Relaxed structures from a DFT study of Si on Al's site next to Si on Al's site in AlAs (F-43m)

They can include metastable forms and reference structures, such as a clean host or a free molecule. Learned potentials proposed many of the starting structures, and made any amorphous part.

A periodic cell (Al126As128Si2, charge +2), relaxed in HSE06:
256
Lattice="-11.3653 11.3653 11.3653 11.3653 -11.3653 11.3653 11.3653 11.3653 -11.3653" pbc="T T T"
Al 8.531 11.369 -8.515
As 9.944 9.939 -7.103
As 7.123 12.808 -7.098
Al 11.363 5.687 -5.683
Al 17.044 5.68 -5.68
Al 8.518 8.52 -5.685
Al 11.367 11.347 -5.683
Al 5.693 11.375 -5.677
As 7.101 4.265 -4.262
As 12.788 4.269 -4.26
As 4.262 7.103 -4.262
As 9.94 7.103 -4.262
As 7.101 9.942 -4.262
As 12.788 9.938 -4.264
As 4.265 12.79 -4.261
As 9.943 12.769 -4.26
Al 17.044 2.837 -2.835
Al 11.367 2.86 -2.841
Al 2.846 5.677 -2.846
Al 8.518 5.687 -2.839
Al 14.212 5.687 -2.835
Al 5.679 8.522 -2.839
Al 11.363 8.52 -2.841
Al 2.842 11.365 -2.838
Al 8.514 11.351 -2.831
Al 5.677 14.204 -2.829
As 12.788 1.436 -1.418
As 18.475 1.426 -1.416
As 4.271 4.255 -1.424
As 9.944 4.267 -1.421
As 15.636 4.265 -1.413
As 7.096 7.104 -1.413
As 12.788 7.105 -1.419
As 4.259 9.942 -1.417
As 9.942 9.94 -1.417
As 1.42 12.779 -1.414
As 7.097 12.78 -1.417
As 4.255 15.625 -1.418
As 1.417 18.467 -1.418
Al 0.003 0.012 0.012
Al 17.063 0.014 0.013
Al 2.852 2.83 -0.012
Al 8.531 2.838 -0.008
Al 14.217 2.854 0.012
Al 5.679 5.677 0.005
Al 11.367 5.687 0.001
Al 2.838 8.518 -0.004
Al 8.517 8.521 0.007
Al 5.674 11.358 0.007
Al 11.36 11.369 -0.007
Al 2.835 14.201 0.006
Al 8.507 14.188 0.019
Al -0.001 17.044 0.005
Al 5.677 17.036 0.003
Al 2.838 19.885 -0.002
As 12.788 -1.418 1.436
As 18.475 -1.416 1.426
As -1.419 1.446 1.445
As 4.269 1.414 1.414
As 9.946 1.396 1.396
As 15.635 1.427 1.427
As 1.423 4.26 1.406
As 7.109 4.257 1.415
As 12.785 4.264 1.422
As 4.247 7.102 1.435
As 9.945 7.104 1.42
As 1.42 9.928 1.433
As 7.093 9.941 1.43
As 4.255 12.779 1.428
As 9.943 12.782 1.425
As 1.42 15.621 1.428
As 7.097 15.624 1.427
As -1.42 18.468 1.421
As 1.42 21.308 1.42
Al 17.044 -2.835 2.837
Al 2.852 -0.012 2.83
Al 8.531 -0.008 2.838
Al 0.038 2.849 2.849
Al 5.698 2.828 2.828
Al 11.369 2.829 2.829
Al 2.852 5.641 2.831
Al -2.838 5.722 2.842
Al 8.531 5.678 2.836
Al 14.204 5.687 2.843
Al -0.033 8.525 2.828
Al 11.365 8.528 2.837
Al 2.832 11.361 2.846
Al 8.519 11.36 2.847
Al -0.006 14.204 2.848
Al 5.674 14.2 2.849
Al 2.842 17.045 2.842
Al 0.001 19.885 2.841
Al 11.367 -2.84 2.86
Al 14.217 0.012 2.854
Al 17.052 2.851 2.851
Al 5.676 8.516 2.853
As -1.425 9.959 4.248
As 7.101 -4.262 4.265
As 12.788 -4.26 4.269
As 4.27 -1.424 4.255
As 9.944 -1.421 4.267
As 15.636 -1.413 4.265
As 1.423 1.406 4.26
As 7.109 1.415 4.257
As 12.785 1.422 4.264
As -1.38 4.322 4.322
As 4.28 4.257 4.257
As 9.948 4.253 4.253
As 15.625 4.265 4.265
As -4.262 7.107 4.275
As 1.386 7.064 4.291
As 7.111 7.103 4.26
As 12.782 7.105 4.259
As 4.23 9.928 4.279
As 9.946 9.945 4.261
As 1.42 12.774 4.279
As 7.093 12.776 4.266
As -1.423 15.632 4.259
As 4.259 15.624 4.265
As 1.422 18.467 4.26
Al 2.852 2.831 5.641
Al -2.849 8.559 5.647
Al 11.363 -5.683 5.687
Al 17.044 -5.68 5.68
Al 2.846 -2.846 5.677
Al 8.518 -2.839 5.687
Al 14.212 -2.835 5.687
Al 5.679 0.005 5.677
Al 11.367 0.001 5.687
Al -2.838 2.842 5.722
Al 8.531 2.837 5.678
Al 14.204 2.843 5.687
Si 0.031 5.69 5.69
Al 5.709 5.674 5.674
Al 11.365 5.679 5.678
Al 17.032 5.687 5.687
Al 2.845 8.492 5.715
Al 8.533 8.523 5.683
Al 14.197 8.527 5.68
Al -0.033 11.379 5.682
Al 5.676 11.354 5.69
Al -2.851 14.221 5.672
Al 2.838 14.211 5.689
Al 8.517 14.2 5.685
As 4.262 -4.262 7.103
As 9.94 -4.262 7.103
As 7.096 -1.413 7.104
As 12.788 -1.419 7.105
As 4.247 1.435 7.102
As 9.945 1.42 7.104
As -4.262 4.275 7.106
As 1.386 4.291 7.064
As 7.111 4.26 7.103
As 12.782 4.259 7.105
As -1.356 7.103 7.103
As 4.29 7.103 7.103
As 9.949 7.103 7.103
As 15.616 7.103 7.103
As -4.262 9.931 7.1
As 1.386 9.916 7.142
As 7.111 9.947 7.104
As -7.101 12.782 7.102
As -1.422 12.803 7.102
As 4.247 12.772 7.105
As 7.096 15.62 7.103
Al 8.518 -5.685 8.52
Al 5.679 -2.839 8.522
Al 11.363 -2.84 8.52
Al 2.838 -0.004 8.518
Al 8.517 0.007 8.521
Al -0.034 2.828 8.525
Al 11.365 2.837 8.528
Al 5.676 2.853 8.516
Al 2.845 5.715 8.492
Al 8.533 5.684 8.523
Al 14.197 5.68 8.527
Al -5.699 8.52 8.52
Si 0.031 8.517 8.517
Al 5.709 8.533 8.532
Al 11.365 8.528 8.528
Al -2.838 11.365 8.484
Al 8.531 11.37 8.529
Al -5.672 14.197 8.518
Al -2.849 5.647 8.559
Al 2.852 11.376 8.566
As 12.785 -9.945 9.943
As 9.944 -7.103 9.939
As 7.101 -4.262 9.942
As 12.788 -4.264 9.938
As 4.259 -1.417 9.942
As 9.942 -1.417 9.94
As 1.419 1.433 9.928
As 7.092 1.431 9.941
As 4.23 4.279 9.928
As 9.946 4.261 9.945
As -4.262 7.1 9.931
As 1.386 7.143 9.916
As 7.111 7.104 9.947
As -7.105 9.942 9.942
As -1.38 9.885 9.885
As 4.28 9.95 9.95
As -4.242 12.764 9.939
As -1.425 4.248 9.959
As 9.948 9.954 9.954
Al 11.367 -5.683 11.347
Al 8.531 -8.515 11.369
Al 5.693 -5.677 11.375
Al 2.842 -2.838 11.365
Al 8.514 -2.831 11.351
Al 5.674 0.007 11.358
Al 11.36 -0.006 11.369
Al 2.832 2.846 11.361
Al 8.519 2.847 11.36
Al -0.033 5.682 11.379
Al 5.676 5.691 11.354
Al -2.838 8.484 11.365
Al 8.531 8.529 11.37
Al 2.852 8.566 11.376
Al -5.678 11.356 11.356
Al 0.038 11.358 11.358
As 7.123 -7.098 12.808
As 4.265 -4.261 12.79
As 9.943 -4.26 12.769
As 1.42 -1.414 12.779
As 7.097 -1.417 12.78
As 4.255 1.428 12.779
As 9.943 1.425 12.782
As 1.419 4.279 12.774
As 7.092 4.266 12.776
As -7.101 7.103 12.782
As -1.422 7.102 12.803
As 4.247 7.105 12.772
As -4.242 9.94 12.764
Al 5.677 -2.829 14.204
Al 2.835 0.006 14.201
Al 8.507 0.019 14.188
Al -0.006 2.848 14.203
Al 5.674 2.849 14.2
Al -2.851 5.672 14.221
Al 2.838 5.689 14.211
Al 8.517 5.685 14.2
Al -5.672 8.518 14.197
As 4.255 -1.418 15.625
As 1.42 1.428 15.621
As 7.097 1.427 15.624
As -1.423 4.259 15.632
As 4.259 4.265 15.624
As 7.096 7.103 15.62
Al -0.001 0.005 17.044
Al 5.677 0.003 17.036
Al 2.842 2.842 17.045
As 1.417 -1.418 18.467
As -1.42 1.421 18.468
As 1.422 4.261 18.467
Al 2.838 -0.002 19.885
Al 0.002 2.841 19.885

A periodic cell (Al126As128Si2), relaxed in r2SCAN:
256
Lattice="-11.3575 11.3575 11.3575 11.3575 -11.3575 11.3575 11.3575 11.3575 -11.3575" pbc="T T T"
Al 11.456 8.572 -8.572
Al 8.531 11.314 -8.53
As 9.964 9.918 -7.118
Al 5.679 5.676 -5.677
Al 11.361 5.68 -5.682
Al 8.531 8.521 -5.691
Al 14.2 8.511 -5.687
Al 5.692 11.358 -5.69
As 7.089 4.252 -4.253
As 12.776 4.256 -4.257
As 4.264 7.103 -4.259
As 9.935 7.094 -4.261
As 7.108 9.938 -4.267
As 12.775 9.935 -4.268
As 4.267 12.775 -4.268
As 4.26 18.45 -4.255
Al 5.67 2.832 -2.829
Al 11.354 2.84 -2.839
Al 2.845 5.689 -2.835
Al 8.514 5.677 -2.84
Al 14.198 5.675 -2.841
Al 5.686 8.523 -2.843
Al 11.359 8.516 -2.847
Al 2.845 11.358 -2.843
Al 8.525 11.358 -2.844
Al 5.685 14.193 -2.843
Al 2.844 17.031 -2.828
As 7.094 1.42 -1.411
As 12.774 1.419 -1.421
As 18.439 1.446 -1.407
As 4.232 4.237 -1.411
As 9.933 4.259 -1.419
As 15.625 4.252 -1.419
As 1.425 7.109 -1.418
As 7.089 7.09 -1.419
As 12.777 7.096 -1.421
As 4.264 9.939 -1.422
As 9.936 9.931 -1.422
As 1.423 12.775 -1.421
As 7.103 12.774 -1.422
As 4.267 15.607 -1.419
As 1.452 18.45 -1.386
Al 5.663 0.001 0
Al 2.824 2.82 0.043
Al 8.512 2.846 0.007
Al 14.196 2.835 -0.004
Al 5.667 5.668 0.003
Al 11.355 5.677 -0.002
Al 2.846 8.525 0.007
Al 8.513 8.513 -0.002
Al 14.187 8.526 -0.002
Al 0.007 11.359 0.007
Al 5.682 11.357 0
Al 11.353 11.357 -0.004
Al 2.839 14.196 0.002
Al 0 17.032 0.001
Al 5.675 17.038 0.005
As 1.301 21.407 1.301
As 4.24 1.393 1.44
As 9.934 1.419 1.417
As 15.63 1.42 1.41
As 21.262 1.44 1.383
As 1.416 4.275 1.417
As 7.092 4.265 1.433
As 12.778 4.255 1.416
As -1.419 7.109 1.425
As 4.264 7.102 1.426
As 9.934 7.094 1.42
As 1.431 9.943 1.432
As 7.099 9.935 1.421
As 12.768 9.941 1.423
As -1.422 12.775 1.424
As 4.26 12.774 1.419
As 9.936 12.776 1.418
As 1.423 15.614 1.424
As 4.259 18.452 1.419
As -1.386 18.45 1.452
Al 11.355 -2.831 2.83
Al 2.782 -0.101 2.782
Al 8.509 -0.001 2.834
Al 14.202 -0.001 2.833
Al 0.042 2.82 2.825
Al 5.665 2.831 2.837
Al 11.355 2.837 2.836
Al 17.04 2.842 2.839
Al -2.836 5.689 2.845
Al 2.846 5.684 2.847
Al 14.196 5.675 2.837
Al 0.006 8.525 2.847
Al 11.353 8.512 2.838
Al -2.844 11.358 2.846
Al 8.518 11.357 2.836
Al 0.001 14.196 2.84
Al 5.674 14.197 2.835
Al -2.829 17.031 2.845
Al 2.843 17.041 2.844
Al 8.511 5.693 2.857
Al 5.685 8.519 2.854
Al 2.857 11.357 2.858
As 12.778 -4.246 4.246
As 1.44 1.393 4.241
As 18.478 1.413 4.233
As -1.412 4.237 4.233
As 7.102 -4.26 4.26
As 4.257 -1.424 4.258
As 9.935 -1.416 4.253
As 15.619 -1.42 4.257
As 7.093 1.419 4.257
As 12.781 1.42 4.253
As 4.262 4.263 4.263
As 9.935 4.255 4.257
As 15.616 4.256 4.259
As -4.259 7.103 4.265
As 1.425 7.102 4.265
As 7.111 7.128 4.295
As 12.774 7.092 4.257
As -1.422 9.939 4.265
As 4.285 9.944 4.286
As 9.926 9.927 4.257
As -4.269 12.775 4.268
As 1.418 12.774 4.26
As 7.084 12.766 4.251
As -1.42 15.607 4.268
As 4.259 15.613 4.26
As -4.256 18.45 4.261
As 1.418 18.452 4.259
Al 5.672 -5.673 5.673
Al 11.353 -5.654 5.662
Al 8.514 -2.831 5.675
Al 14.197 -2.838 5.679
Al 0 0.001 5.664
Al 5.67 -0.005 5.671
Al 11.357 0.001 5.673
Al -2.83 2.832 5.671
Al 2.836 2.831 5.666
Al 8.514 2.835 5.677
Al 14.196 2.839 5.68
Al -5.677 5.676 5.68
Al 0.003 5.668 5.668
Al 5.682 5.689 5.683
Al 11.354 5.671 5.676
Al -2.844 8.523 5.687
Al 2.853 8.519 5.686
Al 14.204 8.502 5.671
Al 8.499 8.58 5.745
Al 5.729 11.338 5.73
Al 11.352 11.325 5.665
Al -5.691 11.358 5.693
Al -0.001 11.357 5.683
Al -2.844 14.193 5.685
Al 2.834 14.197 5.674
Al 8.475 14.2 5.656
As 7.097 -7.089 7.097
As 12.789 -7.053 7.068
As 4.259 -4.26 7.103
As 9.937 -4.246 7.094
As 7.097 -1.414 7.098
As 12.779 -1.416 7.095
As -1.411 1.42 7.095
As 4.256 1.419 7.094
As 9.938 1.418 7.096
As -4.254 4.252 7.09
As 1.432 4.265 7.093
As 7.098 4.258 7.098
As 12.778 4.26 7.102
As -1.42 7.09 7.09
As 4.294 7.128 7.112
As 9.929 7.092 7.095
As -4.268 9.938 7.109
As 1.42 9.935 7.099
As 12.775 9.92 7.09
As -1.423 12.774 7.104
As 4.25 12.766 7.084
As 7.237 10.096 7.238
Al 11.371 -8.45 8.486
Al 8.513 -5.656 8.514
Al 5.674 -2.831 8.515
Al 11.36 -2.832 8.519
Al 2.833 -0.001 8.509
Al 8.518 0.001 8.519
Al 0.006 2.846 8.513
Al 5.676 2.835 8.514
Al 11.359 2.835 8.517
Al -2.841 5.677 8.515
Al 2.857 5.693 8.512
Al 8.523 5.667 8.523
Al 11.416 8.443 8.491
Al -5.692 8.521 8.532
Al -0.002 8.513 8.514
Al 5.744 8.58 8.5
Al -8.531 11.314 8.532
Al -2.845 11.358 8.526
Al 2.836 11.357 8.519
Al 5.655 14.2 8.475
Si 8.819 11.618 8.82
As 9.931 -7.071 9.931
As 7.093 -4.246 9.938
As 4.252 -1.416 9.936
As 9.941 -1.415 9.942
As 1.417 1.419 9.935
As 7.095 1.418 9.939
As -1.42 4.259 9.934
As 4.257 4.255 9.935
As 9.94 4.25 9.941
As -4.262 7.094 9.936
As 1.419 7.094 9.934
As 7.095 7.092 9.93
As -1.423 9.931 9.937
As 4.256 9.927 9.927
As 9.951 9.823 9.951
As -7.118 9.918 9.965
Si 10.595 12.014 10.596
Al 8.486 -8.451 11.371
Al 5.662 -5.654 11.353
Al 11.354 -5.659 11.355
Al 8.518 -2.832 11.36
Al 5.672 0.001 11.358
Al -2.84 2.84 11.355
Al 2.835 2.837 11.356
Al 8.517 2.835 11.359
Al -0.002 5.677 11.356
Al 5.676 5.671 11.355
Al 8.49 8.443 11.417
Al -2.847 8.516 11.359
Al 2.837 8.512 11.354
Al 5.664 11.325 11.353
Al -0.005 11.357 11.353
Al -8.573 8.572 11.457
As 7.067 -7.054 12.789
As 4.245 -4.247 12.779
As 7.095 -1.416 12.779
As 4.253 1.42 12.782
As -4.258 4.256 12.777
As 1.416 4.255 12.779
As 7.101 4.26 12.779
As -1.421 7.096 12.778
As 4.256 7.092 12.775
As -4.269 9.935 12.776
As 1.422 9.941 12.769
As 7.089 9.92 12.775
Al 5.678 -2.838 14.198
Al 2.832 -0.001 14.202
Al -0.005 2.835 14.197
Al 5.679 2.839 14.197
Al -2.842 5.675 14.199
Al 2.836 5.675 14.197
Al -5.688 8.511 14.2
Al 5.671 8.502 14.205
As 4.256 -1.42 15.62
As 1.409 1.42 15.631
As -1.42 4.252 15.625
As 4.259 4.257 15.617
Al 2.839 2.842 17.041
As -1.407 1.446 18.44
As 4.232 1.413 18.479
As 1.382 1.44 21.263

A periodic cell (Al126As128Si2), relaxed in HSE06:
256
Lattice="-11.3653 11.3653 11.3653 11.3653 -11.3653 11.3653 11.3653 11.3653 -11.3653" pbc="T T T"
Al 8.537 11.377 -8.53
As 12.785 7.103 -7.105
As 9.937 9.938 -7.107
As 7.12 12.799 -7.097
Al 11.363 5.685 -5.686
Al 8.516 8.522 -5.689
Al 11.37 11.345 -5.689
Al 5.693 11.374 -5.683
As 7.103 4.264 -4.266
As 12.785 4.265 -4.262
As 4.262 7.103 -4.263
As 9.944 7.105 -4.266
As 7.102 9.943 -4.262
As 12.789 9.938 -4.258
As 4.279 12.799 -4.258
As 9.946 12.77 -4.265
Al 11.363 2.85 -2.842
Al 2.844 5.679 -2.841
Al 8.525 5.686 -2.846
Al 14.208 5.685 -2.838
Al 5.681 8.525 -2.84
Al 11.366 8.522 -2.837
Al 2.852 11.373 -2.841
Al 8.521 11.361 -2.838
Al 5.705 14.23 -2.84
Al 2.845 17.048 -2.842
As 12.787 1.438 -1.412
As 18.471 1.424 -1.418
As 4.274 4.257 -1.428
As 9.947 4.267 -1.422
As 15.632 4.265 -1.417
As 7.107 7.104 -1.425
As 12.791 7.104 -1.414
As 4.259 9.943 -1.418
As 9.942 9.942 -1.417
As 1.421 12.782 -1.418
As 7.101 12.784 -1.419
As 4.261 15.625 -1.417
Al 5.677 0.001 0.001
Al 11.392 0.01 0.01
Al 17.056 0.007 0.007
Al 2.844 2.836 -0.018
Al 8.529 2.844 -0.004
Al 14.217 2.853 0.012
Al 5.687 5.685 -0.005
Al 11.368 5.686 0.003
Al 2.848 8.512 0.007
Al 8.517 8.525 0.006
Al 0.001 11.358 0.003
Al 5.679 11.362 0.002
Al 2.841 14.202 0.004
Al 8.517 14.209 0
Al 0.001 17.042 0.003
Al 5.679 17.045 0.004
Al 2.838 19.884 -0.002
As 12.787 -1.412 1.438
As 18.471 -1.418 1.424
As -1.399 1.421 1.421
As 4.261 1.421 1.421
As 9.945 1.415 1.415
As 15.636 1.428 1.428
As 1.423 4.257 1.382
As 7.109 4.261 1.413
As 12.789 4.267 1.427
As 4.26 7.081 1.418
As 9.944 7.105 1.422
As 1.414 9.928 1.428
As 7.089 9.941 1.432
As 4.254 12.775 1.429
As 9.941 12.786 1.416
As 1.419 15.618 1.428
As 7.096 15.622 1.426
As 4.26 18.466 1.422
As 1.418 21.302 1.412
Al 2.844 -0.019 2.836
Al 8.529 -0.004 2.844
Al 5.697 2.836 2.836
Al 11.369 2.84 2.84
Al 8.523 5.682 2.839
Al 14.216 5.687 2.847
Al -0.034 8.522 2.844
Al 5.658 8.51 2.843
Al 11.367 8.526 2.84
Al 2.829 11.351 2.848
Al 8.519 11.363 2.84
Al -0.004 14.195 2.848
Al 5.675 14.199 2.845
Al 2.839 17.045 2.843
Al -0.002 19.889 2.839
Al 11.363 -2.842 2.85
Al 14.217 0.012 2.853
Al 0.034 2.861 2.861
Al 17.061 2.851 2.851
Al 2.823 5.648 2.852
Al -2.839 5.717 2.851
As 7.103 -4.266 4.264
As 12.785 -4.262 4.265
As 4.274 -1.428 4.257
As 9.947 -1.422 4.267
As 15.632 -1.417 4.265
As 1.422 1.382 4.257
As 7.109 1.413 4.261
As 12.789 1.427 4.267
As -1.443 4.263 4.263
As 4.292 4.256 4.256
As 9.943 4.259 4.259
As 15.638 4.27 4.27
As -4.225 7.129 4.307
As 1.406 7.108 4.256
As 7.105 7.109 4.259
As 12.787 7.104 4.262
As -1.447 9.935 4.274
As 4.223 9.922 4.286
As 9.945 9.947 4.259
As 1.414 12.766 4.282
As 7.092 12.776 4.265
As -1.424 15.628 4.258
As 4.256 15.621 4.265
Si 0.801 4.867 4.867
Al 2.822 2.854 5.646
Al 11.363 -5.686 5.685
Al 2.844 -2.841 5.679
Al 8.525 -2.846 5.686
Al 14.208 -2.838 5.685
Al 5.687 -0.005 5.686
Al 11.368 0.003 5.686
Al 8.523 2.839 5.682
Al 14.216 2.847 5.687
Al -2.839 2.851 5.717
Al -5.661 5.688 5.688
Al 5.7 5.671 5.671
Al 11.367 5.679 5.679
Al 2.808 8.486 5.719
Al 8.526 8.524 5.68
Al 5.668 11.349 5.683
Al -0.034 11.35 5.685
Al -2.848 14.211 5.675
Al 2.834 14.202 5.687
Al 8.517 14.199 5.682
Al 5.678 17.044 5.683
Al -2.779 8.506 5.784
As 12.785 -7.105 7.103
As 4.262 -4.263 7.103
As 9.944 -4.266 7.105
As 7.107 -1.425 7.104
As 12.791 -1.414 7.104
As 4.26 1.419 7.081
As 9.944 1.422 7.105
As -4.225 4.307 7.129
As 1.406 4.256 7.109
As 7.105 4.259 7.109
As 12.787 4.262 7.104
As -7.098 7.104 7.104
As -1.245 7.068 7.068
As 4.275 7.099 7.1
As 9.944 7.099 7.099
As -4.272 9.948 7.104
As 7.103 9.944 7.102
As 12.785 9.943 7.097
As -1.425 12.793 7.104
As 4.239 12.764 7.107
As 9.943 12.783 7.101
As 7.093 15.617 7.102
As 1.352 9.9 7.172
Al 8.516 -5.689 8.522
Al 5.681 -2.84 8.525
Al 11.366 -2.837 8.522
Al 2.848 0.007 8.511
Al 8.517 0.006 8.525
Al -0.034 2.844 8.523
Al 5.658 2.843 8.51
Al 11.367 2.84 8.526
Al 2.808 5.719 8.487
Al 8.526 5.68 8.524
Al -2.779 5.784 8.506
Al -5.687 8.531 8.531
Si -0.089 8.508 8.508
Al 5.689 8.525 8.525
Al 11.366 8.519 8.519
Al -2.849 11.364 8.504
Al 8.524 11.365 8.525
Al -5.675 14.201 8.518
Al 5.673 14.194 8.527
Al 2.826 11.359 8.557
As 9.937 -7.107 9.938
As 7.102 -4.262 9.943
As 12.789 -4.258 9.938
As 4.259 -1.418 9.943
As 9.941 -1.417 9.942
As 1.414 1.428 9.928
As 7.089 1.432 9.941
As -1.447 4.274 9.936
As 4.223 4.286 9.922
As 9.945 4.259 9.947
As -4.272 7.105 9.948
As 7.103 7.102 9.944
As 12.785 7.097 9.943
As 1.352 7.173 9.901
As -7.11 9.947 9.947
As -1.388 9.931 9.931
As 4.269 9.948 9.948
As 9.944 9.938 9.938
As -4.251 12.777 9.948
Al 11.37 -5.689 11.345
Al 5.668 5.683 11.349
Al 8.537 -8.53 11.377
Al 5.693 -5.683 11.374
Al 2.852 -2.841 11.373
Al 8.521 -2.838 11.361
Al 0.001 0.003 11.358
Al 5.679 0.002 11.362
Al 2.829 2.848 11.351
Al 8.519 2.84 11.363
Al -0.034 5.685 11.351
Al -2.849 8.504 11.364
Al 8.524 8.525 11.365
Al 2.826 8.557 11.359
Al 11.36 11.361 11.361
As 7.12 -7.097 12.799
As 4.279 -4.258 12.799
As 9.946 -4.265 12.77
As 1.421 -1.418 12.782
As 7.101 -1.419 12.784
As 4.254 1.429 12.775
As 9.941 1.416 12.786
As 1.414 4.282 12.766
As 7.092 4.265 12.776
As -1.425 7.104 12.793
As 4.24 7.107 12.764
As 9.943 7.101 12.784
As -4.251 9.948 12.777
Al 5.705 -2.84 14.23
Al 2.841 0.003 14.202
Al 8.517 -0.001 14.209
Al -0.004 2.849 14.195
Al 5.675 2.845 14.199
Al -2.848 5.675 14.212
Al 2.834 5.687 14.202
Al 8.517 5.682 14.199
Al -5.675 8.518 14.201
Al 5.673 8.527 14.194
As 4.261 -1.417 15.625
As 1.419 1.428 15.618
As 7.096 1.426 15.622
As -1.424 4.258 15.628
As 4.256 4.265 15.621
As 7.093 7.102 15.617
Al 2.845 -2.842 17.048
Al 0.001 0.003 17.042
Al 5.679 0.003 17.045
Al 2.839 2.843 17.045
Al 5.678 5.683 17.044
As 4.26 1.422 18.466
Al 2.838 -0.002 19.884
Al -0.002 2.839 19.889
As 1.418 1.412 21.302
